When Cu on Hf's site in monoclinic HfO2 (P21/c) (in its lowest form at each charge) is calculated with HSE (remark: the spin is unsure; the supercell may bias an open shell's anisotropy; not checked against measurements), the transition level above the valence band top at a hydrostatic volume change of -1.5% (-1/-2) is 1.603 eV, the transition level above the valence band top at a hydrostatic volume change of +1.5% (-1/-2) is 1.407 eV, the transition level above the valence band top at -2% biaxial strain in the (001) plane (-1/-2) is 1.943 eV, the transition level above the valence band top at +2% biaxial strain in the (001) plane (-1/-2) is 1.186 eV, the transition level above the valence band top at -1% strain under uniaxial stress along [100] (-1/-2) is 1.552 eV and the transition level above the valence band top at +1% strain under uniaxial stress along [100] (-1/-2) is 1.456 eV.

We ran r²SCAN on B on Si's site next to N on O's site in α-quartz SiO2 (P3221) (charge +1, C1 symmetry, local vibrational mode: the 2nd highest of 3) (remark: its lab check passed, but had no case like this; may lie within the host's longitudinal optical band) and found that its isotope shift of the harmonic wavenumber (¹⁰B in place of ¹¹B at the defect's B) is 19.9 cm-1 and its isotope shift of the harmonic wavenumber (¹⁵N in place of ¹⁴N at the defect's N) is -2.2 cm-1.

When layered hexagonal phase of AlN with a lanthanum cation fraction of 8.33%, constrained to stay flat (epitaxial constraint: wurtzite-phase (0001), biaxial strain +3%, single quasirandom configuration, Al₄₄La₄N₄₈) is calculated with r2SCAN+rVV10 (remark: not checked against measurements), the energy relative to the wurtzite film is 264.5 meV per formula unit.

When the reaction [CHO2]* + HfCl4 → Cl* + [CHO2]HfCl3* at a full inhibitor layer of HCOOH (bound by HCOOH → CHO2* + ½ H2; 7.6 per nm²) on pristine Ru(0001) (1.57 nm² supercell, gas pressure 10 Pa) is calculated with transition-state theory on rev-vdW-DF2//r2SCAN+rVV10 (remark: not checked against measurements; from a constrained structure, not a true saddle; the product can fall back, so it assumes a further step that takes 1 s; the top may be a constrained point on the way into the layer; with estimated vibrations), the log10 of the net rate per site in s⁻¹, ignoring competing reactions (150 °C) is -2.5, the log10 of the net rate per site in s⁻¹, ignoring competing reactions (250 °C) is -4.6 and the log10 of the net rate per site in s⁻¹, ignoring competing reactions (350 °C) is -5.9.

When the reaction of adsorbed cyclo[CH(O)CHCHCHCHCH] with adsorbed O to adsorbed cyclo[CCHCH(O)CHCHCH] and OH on Mo(321) is calculated with rev-vdW-DF2 (remark: this method missed its lab check), the activation barrier from the separately adsorbed reactants is 1.50 eV.

When a two-atom system of uncharged Mg and Cd in free space (zero of energy at infinitely separated atoms, lowest electronic state obtained) is calculated with scalar-relativistic CCSD(T) (remark: not checked against measurements), the interaction energy (3 Å apart) is 0.122 eV.

When vacancy-mediated Zn diffusion in Al₃Sc (Pm3̄m) (replacing aluminum, with an aluminum-site vacancy as its partner) is calculated with optB86b-vdW on r2SCAN geometries (remark: the same calculation in r2SCAN missed its lab check), the activation energy of diffusion at a fixed vacancy concentration is 1.00 eV.

When B19 MoRh (Pmma) (monocrystalline with (100) top facet, current flow in the plane of that facet and normal to [010], zero surface specularity) is calculated with PBEsol + a Boltzmann size-effect model (remark: not checked against measurements; its bulk resistivity comes from a calculation that missed its lab check; the lattice has imaginary phonons at 295 K in one or more functionals), the square-wire resistivity at 295 K (5 nm wide) is 25.4 μΩ cm, the square-wire resistivity at 295 K (10 nm wide) is 17.9 μΩ cm and the square-wire resistivity at 295 K (20 nm wide) is 14.3 μΩ cm.

When a Zn atom (neighbours O at 2.07, 2.08, 2.10 and 2.15 Å; H at 1.65 Å; nearest metal Zn at 2.74 Å; 1.65 Å from the defect) at an O vacancy holding one H (charge 0; as H on metal; the missing O was bonded to 1 In and 3 Zn; nearest metals In at 1.6 Å, Zn at 2.2 Å, Zn at 2.3 Å, Zn at 3.0 Å and In at 3.2 Å) in amorphous InGaZnO₄ (a-InGaZnO₄) is calculated with HSE06 on r2SCAN geometries (remark: not checked against measurements; a learned potential made the glass; it may ionize in a larger cell; the isotropic part lacks core polarization; this form is never the stable one in HSE06), the isotropic ⁶⁷Zn hyperfine coupling is 216 MHz, the principal ⁶⁷Zn hyperfine value (smallest in size) is 209 MHz, the principal ⁶⁷Zn hyperfine value (middle in size) is 211 MHz and the principal ⁶⁷Zn hyperfine value (largest in size) is 228 MHz.

When RhCp(CO) adsorbed on Al/Rh-terminated RhAl(110) is calculated with r2SCAN+rVV10//rev-vdW-DF2 (remark: the same calculation in rev-vdW-DF2 missed its lab check), the formation energy (against Rh(s), CH4(g), H2O(g) and H2(g)) is 6.72 eV.

When adsorbed HCHO on bare Ir(111) (molecular adsorption, coverage 0.98 nm⁻²) is calculated with rev-vdW-DF2 (remark: at best metastable, as a reacted form is lower in r2SCAN+rVV10), the shortest bond from adsorbate C to surface Ir is 2.10 Å.

When wz-GaN with a cation-site Sc concentration of 16.7% ((0001) film, εxx = εyy = +3%, single SQS cell (Ga₄₀Sc₈N₄₈), single ferroelectric domain) is calculated with r²SCAN (remark: the same calculation in r2SCAN+rVV10 missed its lab check), the piezoelectric constant d33,f of a clamped film (along its normal) is 7.31 pm/V.

When Fe at the Sn position (FeSn) in cassiterite (SnO₂) (defect density 1e20 cm-3, +1 charge state, 3 unpaired spins, 300 K, BTE-RTA, electron-phonon scattering not included) is calculated with PBEsol (partly with r2SCAN force constants) + T-matrix and Boltzmann transport (remark: the same calculation in r2SCAN missed its lab check on dopants that give free carriers; the defect's scattering is probably a little low; leaves out scattering by the defect's spin or reorientation; the change in the bonds probably reaches beyond the atoms calculated; sensitive to a small gap between the defect's levels), the phonon frequency (below which 50% of the heat is carried) is 2.6 THz and the phonon mean free path (below which 50% of the heat is carried) is 66 nm.

When Si on In's site in InAl7N8 (Cm) (an ordered alloy) is calculated with HSE (remark: this method missed its lab check), the highest stable charge is 1 e and the lowest stable charge is 0.00 e.

When a Ga atom (neighbours O at 1.81, 1.84 and 1.85 Å; nearest metal Ga at 3.03 Å; 1.92 Å from the defect) at an O vacancy (charge +1; the missing O was bonded to 2 Ga and 1 Zn; nearest metals Ga at 1.9 Å, Ga at 1.9 Å, Ga at 3.5 Å, Ga at 3.6 Å and Zn at 3.6 Å) in amorphous ternary oxide containing gallium and zinc in a mole ratio of 1 to 1 is calculated with r²SCAN (remark: a learned potential made the glass; the structure isn't a minimum in HSE06; this form is never the stable one in HSE06), the net s spin on the atom (in its PAW sphere) is 0.030 electrons, the net p spin on the atom (in its PAW sphere) is 0.051 electrons and the net d spin on the atom (in its PAW sphere) is 0.013 electrons.

We ran HSE06 on r2SCAN geometries on InAs:Zn (F-43m, [Zn] = 1.1×10²¹ cm⁻³, 6.25% of the In sublattice) (ordered neutral dopants, r2SCAN+rVV10 lattice parameters of the pristine host, spin-orbit coupling neglected) (remark: this method missed its lab check) and found that its calculated change in the band gap on doping (between the host-like band edges) is -0.014 eV.

When a two-atom system of uncharged Cu and Ir in free space (lowest-energy electronic state found) is calculated with scalar-relativistic r2SCAN, the energy of the next electron configuration found above the lowest (2 Å apart) is 0.13 eV and the energy of the next electron configuration found above the lowest (2.2 Å apart) is 0.09 eV.

We ran harmonic transition-state theory on optB88-vdW//rev-vdW-DF2 on the reaction CH3NH* → CH3* + NH* on Si-terminated C49-TiSi2(021) (axes a < c < b) (remark: the same calculation in rev-vdW-DF2 missed its lab check on barriers) and found that its log10 of the forward rate constant in s⁻¹ (200 °C) is -8.9, its log10 of the forward rate constant in s⁻¹ (300 °C) is -4.9, its log10 of the forward rate constant in s⁻¹ (400 °C) is -2.1 and its log10 of the backward rate constant in s⁻¹ (300 °C, per site at unit coverages) is -11.6.

We ran transition-state theory with Eckart tunneling on ωB97M-V//ωB97X-D3(BJ) on the gas-phase protolysis MoH2Cp2 + HCOOH → MoH2(HCOO)Cp + CpH (remark: this method missed its lab check on rates; needs a change of spin, so may be far slower) and found that its log10 of the rate constant in cm³ molecule⁻¹ s⁻¹ (100 °C, singlet path, high-pressure limit) is -35.3, its log10 of the rate constant in cm³ molecule⁻¹ s⁻¹ (200 °C, singlet path, high-pressure limit) is -30.9, its log10 of the rate constant in cm³ molecule⁻¹ s⁻¹ (300 °C, singlet path, high-pressure limit) is -28.0 and its log10 of the rate constant in cm³ molecule⁻¹ s⁻¹ (400 °C, singlet path, high-pressure limit) is -25.9.

When Mn on Si's site in 4H-SiC (P63mc) (on the quasi-cubic site of Si, net spin 3 μB at charge 0 and 4 μB at charge -1) is calculated with HISS (remark: such values missed their lab check), the vertical emission energy if radiative (electron capture at charge 0) is 1.70 eV, the vertical photoionization energy (electron release from charge -1) is 2.41 eV, the vertical emission energy if radiative (hole capture at charge -1) is 1.27 eV and the vertical photoionization energy (hole release from charge 0) is 1.98 eV.

We ran ωB97M-V//ωB97X-D3(BJ) on the gas-phase dissociation WF6(SMe2)⁺ (in loosely held pieces) → WF6⁺ + Me2S (remark: not checked against measurements) and found that its dissociation energy at 0 K is 5.46 eV.

When a neutral Al atom on Si's site in bare Si(001)-2×1 surface (2.36 nm² slab cell) is calculated with r2SCAN+rVV10, the mean length of the Al atom's bonds to the host (in the top atomic layer) is 2.41 Å, the mean length of the Al atom's bonds to the host (in the second atomic layer) is 2.47 Å, the mean length of the Al atom's bonds to the host (in the third atomic layer (between the dimer rows)) is 2.44 Å, the mean length of the Al atom's bonds to the host (in the fourth atomic layer (between the dimer rows)) is 2.44 Å, the mean length of the Al atom's bonds to the host (in the sixth atomic layer) is 2.42 Å and the mean length of the Al atom's bonds to the host (in the ninth atomic layer) is 2.42 Å.

We ran B2GP-PLYP-D3(BJ)//ωB97X-D3(BJ) on gaseous IrMe3 (name: trimethyliridium) (remark: not checked against measurements) and found that its vertical ionization energy is 7.57 eV, its adiabatic ionization energy is 7.53 eV, its adiabatic electron affinity is 0.41 eV and its anion vertical detachment energy is 1.73 eV.

We ran CCSD(T)//ωB97X-D3(BJ) on Br⁻ production by DEA to gas-phase RuCl₃Br with RuCl₃ as the neutral fragment (remark: not checked against measurements; some of this molecule's thresholds have a large triples correction; a ground state's spin is unsure) and found that its thermochemical threshold energy at 0 K is -1.32 eV.